Relaxed structures from a DFT study of interstitial H near the interface of Si3N4 on Si(111)

They can include metastable forms and reference structures, such as a clean host or a free molecule. Learned potentials proposed many of the starting structures, and made any amorphous part.

A periodic cell (H51N166Si344, charge +1), relaxed in HSE06:
561
Lattice="11.5491 13.3358 0 -11.5491 13.3358 0 -0.9832 0.6514 26.3475" pbc="T T T"
Si 1.615 3.389 0.496
Si -4.109 6.501 0.452
Si -0.402 6.682 0.463
Si 1.616 16.715 0.495
Si -4.119 19.838 0.455
Si -0.393 19.993 0.496
Si 3.611 6.921 0.563
Si 1.782 10.182 0.649
Si 3.621 20.257 0.57
Si -5.852 10.207 0.712
Si 5.69 10.202 0.721
Si -0.323 13.649 0.727
Si 11.229 13.655 0.731
Si -6.262 16.935 0.702
Si 5.288 16.932 0.705
Si 1.784 23.527 0.684
Si -8.048 13.527 0.773
Si 3.493 13.521 0.773
Si -2.225 10.234 0.925
Si -2.2 3.384 0.995
Si -2.198 16.722 0.994
Si -2.218 23.563 0.997
Si -4.054 13.521 1.147
Si 7.487 13.518 1.148
Si 1.645 5.686 1.187
Si 1.663 19.011 1.194
Si -0.229 8.996 1.257
Si -4.067 8.847 1.39
Si 7.475 8.842 1.409
Si -0.205 22.329 1.427
Si -7.854 9.099 1.452
Si 3.685 9.098 1.451
Si -9.968 12.41 1.501
Si -6.075 12.405 1.549
Si 1.578 12.396 1.492
Si -6.105 19.097 1.528
Si 5.456 19.095 1.527
Si -2.215 5.663 1.592
Si 5.468 12.401 1.551
Si -8.056 15.724 1.571
Si 3.495 15.719 1.571
Si -4.28 15.814 1.607
Si 7.27 15.811 1.61
Si -2.228 18.998 1.6
Si -0.218 2.417 1.72
Si -0.219 15.746 1.717
Si -2.111 12.42 1.798
Si 9.44 12.437 1.808
Si 1.672 5.692 3.668
Si -0.222 9.014 3.713
Si 1.675 19.021 3.678
Si -4.095 8.982 3.792
Si 7.443 8.981 3.808
Si -7.906 9.059 3.816
Si 3.636 9.055 3.813
Si -0.217 22.346 3.83
Si -2.193 5.714 3.93
Si -9.909 12.401 3.873
Si -6.058 12.412 3.889
Si 1.632 12.396 3.863
Si 5.485 12.411 3.892
Si -7.987 15.728 3.915
Si 3.56 15.724 3.916
Si -4.157 15.756 3.944
Si 7.39 15.758 3.947
Si -2.194 19.043 3.94
Si -6.035 19.086 3.891
Si 5.516 19.086 3.89
Si -0.241 2.385 4.029
Si -0.24 15.716 4.027
Si -2.118 12.391 4.079
Si 9.424 12.398 4.089
Si 1.695 7.906 4.536
Si 3.57 4.623 4.635
Si -2.144 7.951 4.621
Si -4.12 11.248 4.599
Si -7.969 11.275 4.617
Si 3.573 11.272 4.613
Si 7.423 11.251 4.606
Si 3.576 17.954 4.638
Si 1.721 21.228 4.562
Si -2.167 21.274 4.647
Si -0.227 4.633 4.655
Si -6.018 7.957 4.678
Si 5.52 7.955 4.685
Si -0.212 11.208 4.685
Si -9.873 14.6 4.749
Si -6.058 14.626 4.71
Si -2.213 14.64 4.749
Si 1.675 14.592 4.746
Si 5.49 14.625 4.713
Si -4.131 17.961 4.718
Si -0.227 17.962 4.659
Si 7.424 17.965 4.716
Si -0.211 24.572 4.708
Si 9.335 14.648 4.755
Si 1.693 7.91 6.931
Si -0.255 4.611 7.021
Si -2.169 7.942 6.985
Si -6.032 7.958 7.031
Si 5.513 7.957 7.036
Si -7.956 11.277 6.96
Si -4.135 11.278 6.973
Si -0.234 11.27 7.024
Si 3.589 11.276 6.957
Si 7.411 11.279 6.979
Si -7.961 17.939 7.023
Si -0.255 17.943 7.025
Si 3.589 17.937 7.025
Si 1.701 21.242 6.952
Si -2.173 21.274 7.006
Si -0.233 24.611 7.045
Si -4.107 4.619 7.059
Si -9.87 14.611 7.094
Si -6.036 14.626 7.06
Si -2.21 14.619 7.097
Si 1.678 14.608 7.091
Si 5.511 14.625 7.062
Si 9.337 14.622 7.102
Si -4.107 17.952 7.061
Si 1.69 10.143 7.719
Si -2.195 10.176 7.712
Si -2.198 23.513 7.718
Si 1.695 23.481 7.724
Si -4.109 6.844 7.792
Si -0.233 6.829 7.76
Si 3.603 6.811 7.805
Si -6.047 10.188 7.801
Si 5.497 10.188 7.803
Si -11.809 13.52 7.85
Si -7.937 13.473 7.801
Si -0.261 13.512 7.842
Si 3.61 13.471 7.801
Si 3.613 20.143 7.811
Si -4.116 20.176 7.801
Si -0.232 20.159 7.766
Si -2.188 3.502 7.868
Si 1.656 3.514 7.853
Si -4.141 13.489 7.866
Si 7.407 13.491 7.869
Si -6.018 16.849 7.863
Si -2.189 16.834 7.867
Si 1.657 16.846 7.853
Si 5.533 16.849 7.864
Si -2.2 10.179 10.034
Si 1.686 10.178 10.042
Si -2.202 23.515 10.039
Si 1.689 23.514 10.046
Si -4.134 6.83 10.141
Si -0.234 6.817 10.108
Si -7.919 13.465 10.133
Si 3.628 13.464 10.134
Si -4.136 20.163 10.147
Si -0.233 20.151 10.112
Si -2.204 3.478 10.245
Si 1.645 3.52 10.229
Si 3.623 6.785 10.174
Si -6.054 10.189 10.164
Si 5.493 10.189 10.166
Si -11.805 13.554 10.218
Si -0.256 13.55 10.212
Si -5.983 16.847 10.25
Si -2.204 16.81 10.244
Si 5.566 16.847 10.249
Si 1.645 16.853 10.23
Si 3.627 20.119 10.177
Si -4.15 13.482 10.259
Si 7.398 13.483 10.262
Si -0.254 9.077 10.714
Si -0.254 22.412 10.712
Si -7.989 9.024 10.837
Si 3.557 9.025 10.837
Si -4.103 9.065 10.838
Si -7.938 15.696 10.835
Si 3.611 15.695 10.835
Si -4.106 22.401 10.839
Si -2.193 5.739 10.87
Si -9.855 12.396 10.877
Si -2.176 12.367 10.882
Si 1.692 12.394 10.876
Si 9.372 12.368 10.881
Si -2.194 19.072 10.87
Si 1.682 5.756 11.014
Si 1.684 19.089 11.013
Si -0.277 2.445 11.123
Si -6.076 12.363 11.112
Si 5.472 12.363 11.114
Si -0.278 15.776 11.122
Si -6.002 19.06 11.111
Si 5.552 19.06 11.111
Si -4.104 15.682 11.163
Si 7.445 15.684 11.163
Si -0.288 9.082 13.002
Si -0.288 22.416 12.999
Si -7.945 15.694 13.132
Si 3.603 15.694 13.133
Si 3.47 22.383 13.149
Si -2.199 5.804 13.19
Si 3.467 9.048 13.15
Si -4.158 9.083 13.155
Si -2.174 12.345 13.204
Si 9.374 12.346 13.202
Si -9.882 12.455 13.212
Si 1.665 12.454 13.212
Si -2.199 19.136 13.189
Si -4.159 22.419 13.156
Si 1.771 5.808 13.402
Si 1.772 19.141 13.4
Si -6.152 12.324 13.549
Si -0.298 2.574 13.558
Si 5.394 12.323 13.55
Si -4.083 15.64 13.64
Si 7.466 15.643 13.638
Si -0.3 15.904 13.559
Si -5.957 19.074 13.555
Si 5.594 19.073 13.556
Si -2.191 8.045 13.874
Si -0.205 11.256 13.886
Si -2.192 21.378 13.87
Si -0.204 24.592 13.88
Si -6.119 8.095 13.999
Si 5.427 8.095 13.999
Si -4.104 11.25 14.012
Si 7.445 11.251 14.012
Si -9.88 14.707 14.029
Si 1.669 14.705 14.031
Si 1.52 8.066 14.073
Si -7.905 17.821 14.091
Si 3.645 17.821 14.091
Si 1.522 21.4 14.067
Si -0.257 5.037 14.204
Si -8.161 11.124 14.168
Si 3.384 11.124 14.17
Si -0.256 18.367 14.2
Si -3.915 4.653 14.337
Si -2.019 14.399 14.295
Si 9.53 14.404 14.286
Si -6.229 14.555 14.339
Si 5.32 14.555 14.338
Si -3.917 17.987 14.335
H -3.922 11.056 15.483
H 7.629 11.056 15.482
N -1.88 8.219 15.593
N -6.165 8.707 15.619
N 5.38 8.709 15.619
N 0.142 11.225 15.624
N -1.877 21.552 15.588
N 0.144 24.561 15.618
N -9.585 14.789 15.735
N 1.964 14.789 15.737
N -8.01 17.218 15.694
N 3.538 17.219 15.695
N -0.551 5.874 15.815
N 1.027 8.435 15.792
N -8.55 10.455 15.809
N 2.994 10.457 15.811
N 9.838 13.586 15.847
H -4.436 15.467 15.801
H 7.108 15.469 15.798
N -0.55 19.206 15.812
N 1.03 21.769 15.787
N -1.711 13.581 15.856
N -3.455 4.796 16.03
H -2.187 9.113 15.962
N -3.456 18.131 16.028
H -2.177 22.45 15.954
N -6.761 14.574 16.069
N 4.787 14.577 16.069
H -5.402 8.38 16.204
H 6.14 8.377 16.206
Si -0.432 7.618 16.307
Si 1.321 10.109 16.316
Si -8.199 15.581 16.309
Si 3.348 15.582 16.309
Si -0.428 20.949 16.298
Si 1.326 23.444 16.307
H -10.014 14.125 16.381
H 1.535 14.124 16.383
Si -1.834 5.011 16.637
Si -7.249 9.576 16.625
Si 4.295 9.577 16.623
Si -1.834 18.342 16.633
Si -0.591 25.737 16.646
H -0.29 3.193 16.671
Si -0.59 12.396 16.659
H -0.292 16.522 16.67
N -4.377 15.571 16.811
N 7.175 15.569 16.808
N -1.262 3.398 16.858
N -1.264 16.728 16.858
Si -2.788 13.365 17.2
Si 8.758 13.373 17.188
N -4.508 13.011 17.276
N 7.039 13.012 17.274
Si -4.435 17.267 17.259
Si 7.117 17.265 17.26
Si -7.512 17.726 17.282
Si 4.039 17.725 17.283
Si -5.601 14.487 17.377
Si 5.947 14.489 17.376
H 3.229 7.631 17.509
H -3.369 7.893 17.536
N -5.907 17.938 17.511
N 5.643 17.932 17.513
H 3.24 20.963 17.511
H -3.369 21.231 17.525
H -8.024 12.424 17.567
H 3.515 12.423 17.579
N -1.887 25.248 17.648
H 2.011 5.436 17.669
N -6.329 10.569 17.683
N 5.215 10.571 17.681
N -1.884 11.911 17.667
N -10.906 13.055 17.72
N 0.646 13.055 17.727
H 2.014 18.774 17.674
N 3.658 8.508 17.788
N 3.663 21.843 17.791
N -8.283 16.209 17.892
N 3.266 16.209 17.893
N 2.949 5.528 18.04
N -0.71 8.159 18.041
N 0.99 10.403 18.018
Si -4.935 11.504 18.043
Si 6.608 11.505 18.036
N 2.952 18.864 18.044
N -0.707 21.494 18.033
N 0.998 23.738 18.011
N -1.984 19.154 18.147
N -1.985 5.818 18.152
H -11.25 13.883 18.198
H 0.3 13.883 18.204
Si -1.895 2.716 18.284
Si -1.899 16.049 18.286
Si -2.277 7.444 18.39
N -2.159 14.375 18.436
N 9.395 14.377 18.427
Si -2.276 20.78 18.378
N -3.699 10.361 18.533
N 7.848 10.361 18.522
N -8.326 12.159 18.497
N 3.218 12.156 18.511
N -3.367 3.609 18.641
N -3.366 16.948 18.64
Si -9.991 11.941 18.69
Si 1.55 11.937 18.705
H -1.493 5.381 18.922
H -1.492 18.719 18.918
Si 0.085 9.341 19.033
N -6.412 14.768 19.018
N 5.138 14.765 19.018
Si 0.093 22.674 19.016
Si -2.306 11.216 19.139
Si -2.31 24.555 19.115
H 0.15 3.521 19.159
Si -7.098 11.158 19.173
Si 4.448 11.152 19.176
H 0.151 16.853 19.157
Si -7.109 8.384 19.299
Si 4.431 8.381 19.296
N -0.59 2.889 19.433
N -5.42 8.112 19.379
N -0.592 16.228 19.433
N -5.425 21.45 19.367
N -5.663 12.063 19.487
N 5.888 12.055 19.491
H -4.215 14.419 19.544
H 7.336 14.423 19.539
Si -7.778 15.891 19.452
Si 3.771 15.892 19.453
Si 3.083 5.575 19.749
Si -4.202 9.251 19.678
Si -4.206 22.586 19.664
Si 3.091 18.912 19.751
Si -2.856 14.003 19.943
Si 8.695 14.008 19.932
H -9.911 15.103 19.925
H 1.645 15.081 19.927
N -3.073 7.779 19.993
N -1.205 10.156 20.005
N -3.077 21.117 19.98
N -1.2 23.498 19.98
Si -3.753 4.168 20.175
N 3.705 7.127 20.15
Si -5.96 13.582 20.17
Si 5.585 13.577 20.167
Si -3.751 17.508 20.172
N 3.708 20.467 20.153
N -4.931 5.409 20.303
N 1.181 9.001 20.349
N -7.433 9.817 20.264
N 4.122 9.812 20.265
N -2.956 12.328 20.316
N 8.597 12.329 20.296
N -7.478 17.496 20.275
N 4.073 17.496 20.277
N -4.934 18.746 20.29
N 1.176 22.336 20.347
N -10.032 11.972 20.427
N 1.504 11.969 20.44
N 1.529 6.103 20.537
Si -4.714 7.011 20.475
N -9.099 15.313 20.498
N 2.451 15.317 20.5
N 1.535 19.442 20.543
Si -4.72 20.346 20.458
Si 2.197 7.687 20.827
H -2.467 7.883 20.811
Si 2.204 21.025 20.827
H -2.469 21.215 20.797
N -2.261 4.513 20.937
N -2.259 17.859 20.936
Si -1.169 3.153 21.004
Si -1.171 16.491 21.003
N -4.348 9.932 21.214
N 7.198 9.935 21.205
N 9.181 15.143 21.154
N -2.373 15.152 21.156
N -4.768 16.574 21.232
N 6.776 16.559 21.229
Si -6.035 17.747 21.222
Si 5.516 17.742 21.228
N -7.172 12.959 21.267
N 4.375 12.962 21.268
Si 1.376 23.829 21.335
Si 1.351 10.49 21.364
Si -8.776 12.521 21.611
Si 2.766 12.515 21.613
N -4.972 13.99 21.568
N 6.596 13.962 21.562
Si -3.808 11.544 21.709
Si 7.717 11.567 21.677
Si -1.328 23.446 21.734
N 0.336 3.909 21.789
Si -1.34 10.096 21.781
N 0.336 17.249 21.792
Si 0.665 5.57 21.904
Si 0.674 18.904 21.906
Si 3.745 9.648 22.024
Si -7.781 9.654 22.028
Si -3.931 15.297 21.972
Si 7.622 15.287 21.969
N -5.017 7.352 22.148
N -5.026 20.687 22.132
Si -9.466 15.3 22.21
Si 2.086 15.296 22.211
N -8.818 10.938 22.331
N 2.732 10.94 22.33
N 2.713 8.261 22.375
N 2.712 21.608 22.377
Si -2.113 5.032 22.525
N -0.837 6.202 22.524
Si -4.947 8.975 22.543
N 0.144 10.432 22.516
Si -2.112 18.37 22.524
N -0.83 19.541 22.525
Si -4.99 22.31 22.512
N 0.144 23.805 22.486
N -2.43 11.162 22.599
Si -6.053 13.14 22.571
Si 5.493 13.138 22.57
N -2.43 24.504 22.564
N -1.92 22.031 22.718
N -1.941 8.693 22.756
N -9.117 13.678 22.77
N 2.436 13.678 22.77
N -6.345 18.318 22.873
N 5.201 18.315 22.875
N -5.016 11.889 23.001
N 6.531 11.88 22.999
H 2.6 5.48 23.116
N -6.473 9.553 23.06
N 5.057 9.555 23.058
H 2.595 18.813 23.148
N -10.937 15.258 23.195
N 0.61 15.256 23.192
N -3.483 5.506 23.323
N 1.681 5.882 23.286
N -8.208 16.03 23.255
N 3.343 16.028 23.257
N -3.472 18.874 23.322
N 1.678 19.228 23.297
N -1.593 3.608 23.404
Si -5.08 6.108 23.39
N -1.594 16.951 23.405
Si -5.083 19.449 23.385
Si 0.104 3.525 23.492
Si 0.102 16.855 23.491
Si -1.061 20.807 23.639
Si -1.069 7.472 23.652
N -3.732 15.248 23.671
N 7.82 15.231 23.668
Si -2.711 23.23 23.662
Si 1.964 7.541 23.774
Si -2.647 9.918 23.786
Si 1.981 20.881 23.775
N -6.577 13.909 24.013
N 4.974 13.907 24.011
Si -8.242 14.416 24.029
Si 3.306 14.413 24.03
Si -7.144 17.188 24.006
Si 4.409 17.184 24.007
N 0.42 8.206 24.135
N -4.266 9.532 24.076
Si -5.602 10.655 24.066
Si 5.931 10.652 24.059
N 0.421 21.57 24.133
N -4.281 22.848 24.058
Si 0.274 23.294 24.103
Si 0.182 9.941 24.174
Si -2.418 2.667 24.587
Si -5.184 14.864 24.562
Si 6.368 14.86 24.563
Si -2.418 16.01 24.589
N -1.403 23.562 24.823
N -1.385 10.159 24.908
Si 0.597 15.048 24.9
Si -10.949 15.052 24.902
N -5.942 16.319 24.886
N 5.613 16.316 24.885
Si -3.187 5.698 25.005
H 3.892 7.983 24.962
H 2.007 11.207 24.953
H -9.598 11.309 24.987
Si -3.189 19.054 25.007
H 3.891 21.343 24.966
N -1.862 6.869 25.132
N -1.862 20.253 25.136
H -1.451 24.524 25.15
N 0.637 3.489 25.166
N -4.807 6.447 25.154
N 2.958 7.647 25.169
H -6.596 12.252 25.217
H 4.98 12.251 25.231
N 0.639 16.826 25.162
H -5.261 16.993 25.227
H 6.297 16.989 25.224
N -4.808 19.798 25.151
N 2.959 20.999 25.173
N 1.124 10.827 25.263
H -1.423 11.087 25.309
H -8.162 18.909 25.32
H 3.391 18.904 25.324
N 1.089 24.194 25.268
N -1.187 1.464 25.352
N 5.084 11.247 25.387
N -6.482 11.251 25.378
N -9.379 14.324 25.384
N 2.17 14.328 25.384
N -1.191 14.813 25.352
N -7.659 18.033 25.392
N 3.89 18.027 25.395
N -3.002 4.031 25.596
H -3.874 13.326 25.607
H 7.675 13.321 25.612
N -2.994 17.39 25.594
H -1.484 22.979 25.663
H -3.405 11.271 25.836
N -4.468 14.102 25.864
N 7.076 14.093 25.866
H -3.336 24.538 25.884
